formula & symmetry & system & theory & remark & result \\
\hline
TiAl & P4/mmm, no. 123 & L1_0 structure, deformed only along the normal to (001), lattice in the plane held & r²SCAN & run without spin, though a magnetic state lies lower at the highest stress; past the first instability in r2SCAN & in-plane normal stress in the [100] direction at the highest stress (tensile positive, compressive negative) 10.4 GPa; in-plane normal stress perpendicular to [100] at maximum stress (tension positive) 10.4 GPa; shortest Ti–Al bond length at peak stress among bonds present in the unstrained crystal 3.4 Å; maximum Ti–Al bond length at peak stress (bonds as defined in the unstrained crystal) 3.40 Å; smallest titanium–titanium separation at maximum stress between atoms that were neighbours at zero strain 2.81 Å; length of the longest original Ti–Ti bond at the stress maximum 2.81 Å \\
SiHCl2 on CoSi2(111), Si-terminated, precovered with iPr-dad (0.7 nm⁻²) & - & 1.49 nm² cell, iPr-dad: 1,4-diisopropyl-1,4-diazabutadiene & RPBE//rev-vdW-DF2 & the same calculation in rev-vdW-DF2 missed its lab check on clean surfaces & E_form (ref. HCl(g), SiH4(g), H2(g)) -1.86 eV \\
Pd impurity at the Σ7 (321)[-111] symmetric tilt grain boundary of face-centered cubic Cu & - & areal solute density 1/0.96 nm⁻² & r²SCAN & only its sign was checked against measurements & Rice-Wang ΔW_sep per solute, most favorable free-surface site on either side of the fracture (< 0 embrittling) 0.18 eV; change in work of separation per unit area (solute at its most stable site on either fracture surface) 0.03 J m-2 \\
SiO2(101) (α-cristobalite, single SiOH: 4.9 nm⁻²) & - & surface O atom (bonded to Si, and to Mn of the adsorbate; 0.2 Å below the adsorbate-free surface's top heavy atom) beside the adsorbed product of the step O-H* + Mn(MeCp)(CO)3 → O-Mn(CO)3* + MeCpH, adsorbate coverage of 0.61 per nm² & PBEsol ΔSCF on r²SCAN+rVV10 geometries & its lab check passed, but had no case like this; the product may have lower forms & O 1s core ionization energy (relative to the vacuum level of the surface with no adsorbate, calibrated using one experimental peak) 536.42 eV; ΔE_B(O 1s) relative to the substrate line -1.52 eV \\
Sb at the (10-11)[1-210] symmetric tilt grain boundary in hcp Ru & - & substituting for Ru 1.9 Å from the boundary plane, one solute atom per 0.66 nm² & r²SCAN & this method missed its lab check & segregation energy ΔE_seg from a bulk Ru substitutional site (negative if bound) -0.05 eV \\
diamond(111), with one H on each top C atom, after adsorbing 6.8 HF per nm² & - & 0.88 nm² cell & HSE06//r²SCAN+rVV10 & a rebuilt layer, which a real surface needn't reach; r2SCAN+rVV10 missed its lab check on level shifts & HOMO level of the slab's upper half relative to vacuum -5.25 eV; LUMO level of the upper half of the slab relative to vacuum -1.04 eV \\
gaseous SeCl(OEt) & - & name: chloro(ethoxo)selenium & G0W0@ωB97X-D3(BJ)//ωB97X-D3(BJ) & not checked against measurements & binding energy of occupied level 10 counted down from the HOMO, degenerate levels counted once 20.5 eV; binding energy of occupied level 11 counted down from the HOMO, degenerate levels counted once 21.7 eV; binding energy of occupied level 12 counted down from the HOMO, degenerate levels counted once 24.6 eV; binding energy of occupied level 13 counted down from the HOMO, degenerate levels counted once 25.9 eV; binding energy of occupied level 14 counted down from the HOMO, degenerate levels counted once 31.8 eV \\
a-GaZnO (Ga:Zn = 5:1) & - & O atom (bonded to 3 Ga; 3.69 Å from the defect) at interstitial H (charge -1; as H on metal; nearest metals Zn at 1.6 Å, Ga at 1.8 Å, Ga at 2.7 Å, Ga at 2.8 Å and Ga at 2.8 Å) & HSE06 on r²SCAN geometries & such values missed their lab check; a learned potential made the glass; usually not the lowest form at this charge & NQCC C_Q for ¹⁷O 5.84 MHz \\
dication [Ce(O2)(H2O)7]²⁺ in water & - & distorted tricapped trigonal prismatic, singlet, ligand bound by 2 O; ligand, in any protonation state: peroxide & B3LYP-D4/C-PCM with no outer waters & - & maximum harmonic frequency ω_max 3835 cm-1 \\
dimer-reconstructed Si(100)-(2×1) surface with each dimer atom capped by one H & - & etch step (*Si)SiCl3 + Cl(g) → *Si• + SiCl4(g) (Cl• breaking the last Si-Si back bond; once the site has reacted with 2 HCl), simulation cell with a 1.18 nm² cross-section parallel to the surface & rev-vdW-DF2//r²SCAN+rVV10 & r2SCAN+rVV10 missed its lab check on barriers; a barrierless path may exist; semilocal DFT tends to lower or remove radicals' barriers; the path was followed in a higher electronic state; without the halogen atom's spin-orbit coupling & transition-state energy vs. reactants at infinite separation -0.28 eV \\
CO adsorbate on β-phase Si3N4(0001) with 6.0 Si-H and 6.0 NH nm⁻² & - & adsorbed as the whole molecule, 0.67 per square nanometre & ωB97M-V//r²SCAN+rVV10 & not checked against measurements & binding energy to the surface (negative if bound) -0.15 eV \\
Si/1H-WS2 (one Si atom, pristine free-standing monolayer) & - & - & r²SCAN+rVV10 & bonds of the sheet break open; the atom probably desorbs more easily than it passes; assumes that the spin changes freely & zero-point energy correction to the permeation barrier from the adsorption site 0.04 eV \\